{"formula": "WTiN2", "sg": "R-3m", "xc": "DFT (PBE)", "lowest zone-center optical phonon frequency (negative if imaginary) [cm-1]": 119.3}
{"formula": "cubic PrO2", "case": "P = 12 GPa", "xc": "PBEsol+U", "lowest zone-center optical phonon frequency (negative if imaginary) [cm-1]": 298.7}
{"formula": "orthorhombic silicon diselenide", "case": "-1.5% isotropic strain within the (001) plane", "xc": "rev-vdW-DF2", "lowest zone-center optical phonon frequency (negative if imaginary) [cm-1]": 60.38}
{"formula": "ordered InP0.25As0.5Sb0.25", "sg": "Pmm2", "xc": "DFT (PBE)", "lowest zone-center optical phonon frequency (negative if imaginary) [cm-1]": 40.75}
{"formula": "Al2InAsP2", "sg": "Cm", "xc": "PET-OMAD-S (machine-learned potential)", "lowest zone-center optical phonon frequency (negative if imaginary) [cm-1]": 72.56}
{"formula": "ZrN", "sg": "P63/mmc", "xc": "PET-OMat-S (machine-learned potential)", "lowest zone-center optical phonon frequency (negative if imaginary) [cm-1]": 167.1}
{"formula": "tetragonal perovskite BTO", "case": "uniaxial [001] strain of -1.2%", "xc": "rigid-ion Morse (force field)", "remark": "doubtful", "lowest zone-center optical phonon frequency (negative if imaginary) [cm-1]": 192.4}
{"formula": "WTiSi4", "sg": "F222", "xc": "MACE-MPA-0 (machine-learned potential)", "lowest zone-center optical phonon frequency (negative if imaginary) [cm-1]": 149.4}